| crystal | symmetry | theory | average surface energy of the equilibrium crystal shape from slabs relaxed with a machine-learned potential rather than DFT [J/m^2] | area fraction of the dominant facet family in the Wulff shape (MLIP-relaxed slabs, no DFT relaxation) [%] | flatness of the Wulff polyhedron based on surface slabs relaxed only with a machine-learned force field | elongation of the Wulff polyhedron based on surface slabs relaxed by a machine-learned force field instead of DFT | sphericity of the equilibrium crystal shape from slabs relaxed with a machine-learning potential rather than DFT |
|---|---|---|---|---|---|---|---|
| Zn₃Al₂Sn₃As₈ | I4̄3m, no. 217 | a learned potential, on slabs that it relaxed and DFT didn't | 0.87 | 83 | 1 | 1 | 0.96 |